At the r²SCAN+rVV10 level, the reaction HfCp2Cl2 → Hf(C5H5)2Cl* + Cl* (HfCp2Cl2 = dichlorobis(cyclopentadienyl)hafnium) on amorphous HfO2 with 6.7 OH per nm² (1.19 nm² cell) (remark: one patch of a glass that a learned potential made) shows a bond distance of the new Hf-O bond in the final state of 2.09 Å and a bond distance of the new Cl-Hf bond in the final state of 2.62 Å.
At the r²SCAN+rVV10 level, the reaction O-H* + Hf(MeCp)2Me2 → O-Hf(MeCp)Me2* + MeCpH (Hf(MeCp)2Me2 = dimethylbis(methylcyclopentadienyl)hafnium) on non-crystalline Ta2O5 with 4.7 surface OH groups per square nanometer (surface cell area 1.27 nm²) (remark: one patch of a glass that a learned potential made; the slab has a lower form) shows a bond distance of the new Hf-O bond in the final state of 1.98 Å.
At the r²SCAN+rVV10 level, the reaction Si-O-H* + HfCl4 → Si-O-HfCl3* + HCl (next cycle's ligand exchange; following O-H* + SiCl4 → O-SiCl3* + HCl and then O-SiCl3* + H2O → O-SiCl2(OH)* + HCl and then O-SiCl2(OH)* + H2O → O-SiCl(OH)2* + HCl and then O-SiCl(OH)2* + H2O → O-Si(OH)3* + HCl; the grafted Si is bonded to one O of the surface) on α-cristobalite SiO2(101) with 4.9 single silanols per nm² (1.63 nm² cell) shows a product-state bond length of the newly formed Hf–O bond of 1.90 Å.
At the r²SCAN+rVV10 level, the reaction HfCl4 → HfCl3* + Cl* (dissociative adsorption) on bare amorphous Al2O3 (1.11 nm² cell) (remark: one patch of a glass that a learned potential made) shows a product bond length r(Hf–O) for the newly formed bond of 2.12 Å and a product bond length r(Cl–Al) for the newly formed bond of 2.22 Å.
According to r²SCAN+rVV10, the reaction O-H* + HfCl4 → O-HfCl3* + HCl on amorphous MoO3 with 4.1 OH per nm² (a model of molybdenum's native oxide) (1.46 nm² cell) (remark: one patch of a glass that a learned potential made) has a bond distance of the new Hf-O bond in the final state of 1.98 Å.